Calculated properties

- Sr7Pd5 [C2/m, #12]: isotropic Eliashberg theory in r²SCAN r2SCAN superconducting transition temperature from isotropic Eliashberg theory including any spin-orbit correction 0.0 K
- Ti3C2P [P63/mmc, #194]: isotropic Eliashberg theory in r²SCAN r2SCAN superconducting transition temperature from isotropic Eliashberg theory including any spin-orbit correction 0.4 K
- Mg7In5 [C2/m, #12]: isotropic Eliashberg theory in r²SCAN r2SCAN superconducting transition temperature from isotropic Eliashberg theory including any spin-orbit correction 1.0 K
- TiGaAl2 [I4/mmm, #139]: isotropic Eliashberg theory in r²SCAN r2SCAN superconducting transition temperature from isotropic Eliashberg theory including any spin-orbit correction 0.0 K
- AlB2 [P6/mmm]: isotropic Eliashberg theory in r²SCAN r2SCAN superconducting transition temperature from isotropic Eliashberg theory including any spin-orbit correction 2.7 K
- Rb2Ag2Zn [Immm, #71], spin-orbit: if heavy: isotropic Eliashberg theory in r²SCAN r2SCAN superconducting transition temperature from isotropic Eliashberg theory including any spin-orbit correction 0.2 K
- BaRu2Ge2 [Fddd, #70]: isotropic Eliashberg theory in r²SCAN r2SCAN superconducting transition temperature from isotropic Eliashberg theory including any spin-orbit correction 0.0 K
- Sc2Ni2Cu [Immm, #71]: isotropic Eliashberg theory in r²SCAN r2SCAN superconducting transition temperature from isotropic Eliashberg theory including any spin-orbit correction 0.0 K